According to LDA, Na4AsBr (I4/mmm, #139) (-2% (001) biaxial strain) has a strain-induced change in total energy of 3.418 meV/atom and a mean in-plane stress (negative in compression) of -1.033 GPa.

At the PET-OMat-S (machine-learned potential) level, CoNiGeSi (Pm, #6) ([001], [010] shear strain component = +6.75%) shows a strain-induced change in total energy of 15.81 meV/atom and a σ_shear of 5.922 GPa.

At the LDA level, a sheet of SnPbSSe (-0.75% biaxial strain in its plane) shows a strain-induced change in total energy of 1.073 meV/atom, a mean in-plane 2D stress (positive = tensile) of -0.538 N/m and a hole eff. mass (directional harmonic avg.) of 0.177 m₀.

At the LDA level, CdSnF6 (R-3, #148) (+1.5% (0001) biaxial strain) (remark: doubtful: it relaxed to a cell whose proportions differ from the given one's by over 8%) shows a strain-induced change in total energy of 0.687 meV/atom and a mean in-plane stress (negative in compression) of 0.561 GPa.